Calculated properties

compound, system, functional, remark, result
decomposition of surface-bound ZrF4 to surface-bound ZrF3 and F on Si-terminated ZrSi2(021) (c < a < b), -, RPBE//rev-vdW-DF2, this method puts whole depositions too far uphill, reaction energy (each species adsorbed separately) -0.32 eV
unmodified ZrO2(001) in the monoclinic phase, "ordered monolayer of the thiol C6H6S (R-SH → RS* + H*, R = phenyl, H* on a surface anion)", r²SCAN+rVV10 on rev-vdW-DF2 geometries, this kind of calculation missed its lab check, packing density with the lowest energy per molecule (out of 2.48 and 3.73) 2.48 molecules/nm²
reaction Mo(CH2CHCH2)Cp(CO)2* → Mo(CH2CCH2)Cp(CO)2* + H* on Mo(321) precovered with 10.8 O per nm², slab area 1.67 × 10⁻¹⁴ cm² per cell, RPBE//rev-vdW-DF2, the clean surface was searched harder than the layer; it binds differently on the clean surface, "energy of the transition state less that on the clean surface, both relative to the gas 4.41 eV"
"CH3CHCH* → CH3CCH* + H*, Al/Cu-terminated η2-CuAl(001), axes b < c < a", -, r²SCAN+rVV10//rev-vdW-DF2, not checked against measurements, reaction energy (each species adsorbed separately) 0.33 eV